First-principles data

HSE06 (partly with r2SCAN force constants) + T-matrix and Boltzmann transport gives F replacing O (F_O) in corundum-type Ga2O3 (charge +1, no free-carrier scattering, 1e20 defects/cm³) (remark: the same calculation in r2SCAN missed its lab check on dopants that give free carriers; the defect's scattering is probably a little low) an avg. phonon-defect scattering rate (ΔIFC only, f = 1.5 THz) of 0.37 ns⁻¹, an avg. phonon-defect scattering rate (ΔIFC only, f = 2 THz) of 1.3 ns⁻¹, an avg. phonon-defect scattering rate (ΔIFC only, f = 3 THz) of 7.2 ns⁻¹, an avg. phonon-defect scattering rate (ΔIFC only, f = 4 THz) of 23 ns⁻¹, an avg. phonon-defect scattering rate (ΔIFC only, f = 6 THz) of 24 ns⁻¹ and an avg. phonon-defect scattering rate (ΔIFC only, f = 8 THz) of 53 ns⁻¹.
r2SCAN + T-matrix and Boltzmann transport gives interstitial H in zinc-blende GaAs (F-43m) (charge -1, no free-carrier scattering, 1e20 defects/cm³) (remark: this method missed its lab check on dopants that give free carriers; the defect's scattering is probably a little low) an avg. phonon-defect scattering rate (ΔIFC only, f = 0.5 THz) of 0.042 ns⁻¹, an avg. phonon-defect scattering rate (ΔIFC only, f = 1 THz) of 1.0 ns⁻¹, an avg. phonon-defect scattering rate (ΔIFC only, f = 1.5 THz) of 33 ns⁻¹, an avg. phonon-defect scattering rate (ΔIFC only, f = 2 THz) of 71 ns⁻¹, an avg. phonon-defect scattering rate (ΔIFC only, f = 3 THz) of 41 ns⁻¹ and an avg. phonon-defect scattering rate (ΔIFC only, f = 4 THz) of 89 ns⁻¹.
HSE06 (partly with r2SCAN force constants) + T-matrix and Boltzmann transport predicts that La replacing Si (La_Si) in β-Si3N4 (charge -1, La relaxed off the site, like an interstitial beside a vacancy, no free-carrier scattering, 1e20 defects/cm³) (remark: the same calculation in r2SCAN missed its lab check on dopants that give free carriers; the defect's scattering is probably a little low; this method makes the pure crystal's conductivity far too high) has an avg. phonon-defect scattering rate (ΔIFC only, f = 2 THz) of 2.3 ns⁻¹, an avg. phonon-defect scattering rate (ΔIFC only, f = 3 THz) of 29 ns⁻¹, an avg. phonon-defect scattering rate (ΔIFC only, f = 4 THz) of 65 ns⁻¹, an avg. phonon-defect scattering rate (ΔIFC only, f = 6 THz) of 200 ns⁻¹, an avg. phonon-defect scattering rate (ΔIFC only, f = 8 THz) of 220 ns⁻¹ and an avg. phonon-defect scattering rate (ΔIFC only, f = 12 THz) of 200 ns⁻¹.
r2SCAN + T-matrix and Boltzmann transport predicts that interstitial Zn (Zn_i) in Si-I (neutral, 1e20 defects/cm³) (remark: this method missed its lab check) has an avg. phonon-defect scattering rate (ΔIFC only, f = 1 THz) of 0.032 ns⁻¹, an avg. phonon-defect scattering rate (ΔIFC only, f = 1.5 THz) of 0.17 ns⁻¹, an avg. phonon-defect scattering rate (ΔIFC only, f = 2 THz) of 0.58 ns⁻¹, an avg. phonon-defect scattering rate (ΔIFC only, f = 3 THz) of 6.7 ns⁻¹, an avg. phonon-defect scattering rate (ΔIFC only, f = 4 THz) of 45 ns⁻¹ and an avg. phonon-defect scattering rate (ΔIFC only, f = 6 THz) of 23 ns⁻¹.
r2SCAN + T-matrix and Boltzmann transport gives Pt replacing Si (Pt_Si) in 4H-SiC (4H polytype, hexagonal (h) Si site, charge +2, no free-carrier scattering, 1e20 defects/cm³) (remark: this method missed its lab check on dopants that give free carriers; the defect's scattering is probably a little low) an avg. phonon-defect scattering rate (ΔIFC only, f = 2 THz) of 0.093 ns⁻¹, an avg. phonon-defect scattering rate (ΔIFC only, f = 3 THz) of 0.49 ns⁻¹, an avg. phonon-defect scattering rate (ΔIFC only, f = 4 THz) of 1.7 ns⁻¹, an avg. phonon-defect scattering rate (ΔIFC only, f = 6 THz) of 15 ns⁻¹, an avg. phonon-defect scattering rate (ΔIFC only, f = 8 THz) of 120 ns⁻¹ and an avg. phonon-defect scattering rate (ΔIFC only, f = 12 THz) of 69 ns⁻¹.
r2SCAN + T-matrix and Boltzmann transport gives Hf replacing Zn (Hf_Zn) in wurtzite ZnO (P63mc) (charge +2, no free-carrier scattering, 1e20 defects/cm³) (remark: this method missed its lab check on dopants that give free carriers; the defect's scattering is probably a little low; the change in the bonds probably reaches beyond the atoms calculated; the longest shear waves are probably too slow) an avg. phonon-defect scattering rate (ΔIFC only, f = 0.5 THz) of 1.0 ns⁻¹ and an avg. phonon-defect scattering rate (ΔIFC only, f = 1 THz) of 14 ns⁻¹.
HSE06 (partly with r2SCAN force constants) + T-matrix and Boltzmann transport predicts that Sn on Hf's site in monoclinic HfO2 (P21/c) (neutral, 1e20 defects/cm³) (remark: the same calculation in r2SCAN missed its lab check; the host's anharmonic force constants fit less well than usual) has an avg. phonon-defect scattering rate (ΔIFC only, f = 1.5 THz) of 2.0 ns⁻¹, an avg. phonon-defect scattering rate (ΔIFC only, f = 2 THz) of 9.5 ns⁻¹, an avg. phonon-defect scattering rate (ΔIFC only, f = 3 THz) of 21 ns⁻¹, an avg. phonon-defect scattering rate (ΔIFC only, f = 4 THz) of 14 ns⁻¹, an avg. phonon-defect scattering rate (ΔIFC only, f = 6 THz) of 12 ns⁻¹ and an avg. phonon-defect scattering rate (ΔIFC only, f = 8 THz) of 25 ns⁻¹.
PBEsol (partly with r2SCAN force constants) + T-matrix and Boltzmann transport predicts that interstitial As in wurtzite AlN (P63mc) (charge -1, no free-carrier scattering, 1e20 defects/cm³) (remark: the same calculation in r2SCAN missed its lab check on dopants that give free carriers; the defect's scattering is probably a little low; rough, as an atom is too loosely held to be harmonic) has an avg. phonon-defect scattering rate (ΔIFC only, f = 2 THz) of 88 ns⁻¹, an avg. phonon-defect scattering rate (ΔIFC only, f = 3 THz) of 100 ns⁻¹, an avg. phonon-defect scattering rate (ΔIFC only, f = 4 THz) of 75 ns⁻¹, an avg. phonon-defect scattering rate (ΔIFC only, f = 6 THz) of 190 ns⁻¹, an avg. phonon-defect scattering rate (ΔIFC only, f = 8 THz) of 200 ns⁻¹ and an avg. phonon-defect scattering rate (ΔIFC only, f = 12 THz) of 190 ns⁻¹.
r2SCAN + T-matrix and Boltzmann transport gives interstitial Al (Al_i) in cubic InP (F-43m) (charge +3, no free-carrier scattering, 1e20 defects/cm³) (remark: this method missed its lab check on dopants that give free carriers; the defect's scattering is probably a little low) an avg. phonon-defect scattering rate (ΔIFC only, f = 0.5 THz) of 0.011 ns⁻¹, an avg. phonon-defect scattering rate (ΔIFC only, f = 1 THz) of 0.71 ns⁻¹, an avg. phonon-defect scattering rate (ΔIFC only, f = 1.5 THz) of 32 ns⁻¹, an avg. phonon-defect scattering rate (ΔIFC only, f = 2 THz) of 82 ns⁻¹ and an avg. phonon-defect scattering rate (ΔIFC only, f = 3 THz) of 58 ns⁻¹.
r2SCAN + T-matrix and Boltzmann transport gives As on O's site in wurtzite BeO (P63mc) (charge -1, no free-carrier scattering, 1e20 defects/cm³) (remark: this method missed its lab check on dopants that give free carriers; the defect's scattering is probably a little low; the change in the bonds probably reaches beyond the atoms calculated) an avg. phonon-defect scattering rate (ΔIFC only, f = 3 THz) of 0.85 ns⁻¹, an avg. phonon-defect scattering rate (ΔIFC only, f = 4 THz) of 3.1 ns⁻¹, an avg. phonon-defect scattering rate (ΔIFC only, f = 6 THz) of 22 ns⁻¹, an avg. phonon-defect scattering rate (ΔIFC only, f = 8 THz) of 120 ns⁻¹, an avg. phonon-defect scattering rate (ΔIFC only, f = 12 THz) of 130 ns⁻¹ and an avg. phonon-defect scattering rate (ΔIFC only, f = 16 THz) of 120 ns⁻¹.
r2SCAN + T-matrix and Boltzmann transport predicts that Na replacing Al (Na_Al) in α-Al2O3 (R-3c) (charge -2, no free-carrier scattering, 1e20 defects/cm³) (remark: this method missed its lab check on dopants that give free carriers; the defect's scattering is probably a little low) has an avg. phonon-defect scattering rate (ΔIFC only, f = 2 THz) of 0.36 ns⁻¹, an avg. phonon-defect scattering rate (ΔIFC only, f = 3 THz) of 1.9 ns⁻¹, an avg. phonon-defect scattering rate (ΔIFC only, f = 4 THz) of 6.8 ns⁻¹, an avg. phonon-defect scattering rate (ΔIFC only, f = 6 THz) of 75 ns⁻¹, an avg. phonon-defect scattering rate (ΔIFC only, f = 8 THz) of 110 ns⁻¹ and an avg. phonon-defect scattering rate (ΔIFC only, f = 12 THz) of 150 ns⁻¹.
r2SCAN + T-matrix and Boltzmann transport gives Ru replacing Al (Ru_Al) in zinc-blende AlAs (F-43m) (charge +1, no free-carrier scattering, 1e20 defects/cm³) (remark: this method missed its lab check on dopants that give free carriers; the defect's scattering is probably a little low) an avg. phonon-defect scattering rate (ΔIFC only, f = 0.5 THz) of 0.0024 ns⁻¹, an avg. phonon-defect scattering rate (ΔIFC only, f = 1 THz) of 0.037 ns⁻¹, an avg. phonon-defect scattering rate (ΔIFC only, f = 1.5 THz) of 0.25 ns⁻¹, an avg. phonon-defect scattering rate (ΔIFC only, f = 2 THz) of 1.5 ns⁻¹, an avg. phonon-defect scattering rate (ΔIFC only, f = 3 THz) of 11 ns⁻¹ and an avg. phonon-defect scattering rate (ΔIFC only, f = 4 THz) of 21 ns⁻¹.